DFT results

## Fe2CoGe [F-43m], (110) surface, 6.0 Å film
DFT (r2SCAN) results
work function: 4.6 eV

## monoclinic ordered Hf₀.₅Zr₁.₅S₃ (010) [C2/m, No. 12], film 21.3 angstroms in thickness
DFT (r2SCAN) results
work function: 4.0 eV

## hexagonal YScPt (101̄0) [P6̄2m, No. 189], film 12.2 angstroms in thickness
r²SCAN+SOC results
work function: 2.9 eV

## orthorhombic MgAg₂TeSe₄ (110) [Imma, No. 74], film 11.1 angstroms in thickness
DFT (PBEsol) results
work function: 5.0 eV

## trigonal Mg₂Ir₃Sb (101̄0) [P3̄m1, No. 164], film 15.3 angstroms in thickness
r²SCAN+SOC results
work function: 4.1 eV

## tetragonal Ti₂VGe₂ (100) [P4/mbm, No. 127], film 6.5 angstroms in thickness
DFT (PBEsol) results
work function: 4.1 eV

## hexagonal Ti₂InN (112̄0) [P6₃/mmc, No. 194], film 7.6 angstroms in thickness
optPBE-vdW results
work function: 3.8 eV

## SrCa4Au2, (001) film, about 8 Å thick (on the ordered crystal's own axes), with Ba for the outermost Ca
AM05 results
work function: 0.7 eV

## tetragonal Sc₃Cu₂Al (101) [P4/mmm, No. 123], film 9.2 angstroms in thickness
DFT (r2SCAN) results
work function: 3.6 eV

## tetragonal TiW₂CrN₂ (110) [P4mm, No. 99], film 4.2 angstroms in thickness
DFT (r2SCAN) results
work function: 4.0 eV

## Hf4Fe [I4/m], (100) surface, 3.8 Å film
r²SCAN+rVV10 results
work function: 3.9 eV

## tetragonal MgZr₃Ti₂ (110) [P4/mmm, No. 123], film 4.3 angstroms in thickness
hybrid DFT (HSE06) results
work function: 3.7 eV

## rhombohedral Zr₆InC (112̄0) [R3̄, No. 148], film 4.3 angstroms in thickness
r²SCAN+SOC results
work function: 3.4 eV

## orthorhombic Ba₃Al₂Sn₂ (100) [Immm, No. 71], film 11.4 angstroms in thickness
DFT (r2SCAN) results
work function: 3.1 eV

## hexagonal Zr₃Co₂PtAl₃ (101̄0) [P6̄2m, No. 189], film 18.0 angstroms in thickness
HSE03 results
work function: 3.8 eV

## tetragonal SrRhNiSb₂ (100) [P4/nmm, No. 129], film 6.7 angstroms in thickness
HLE17 results
work function: 4.4 eV